DFT results

α-cristobalite SiO2(101) with a single-silanol density of 4.9 nm⁻², band of the antisymmetric Si-O stretch of O bonded to two Si (one mode per cell) at the reacting site before the step O-SiMe3* + ZrCp(NMe2)3 → O-Zr(C5H5)(NMe2)2* + SiMe3(NMe2) (earlier: SiMe3(NMe2) binds at O-H and loses NMe2 as HNMe2), 1.6 nm² cell by rev-vdW-DF2 (remark: such values missed their lab check in r2SCAN+rVV10) => ν̃_harm 1041 cm⁻¹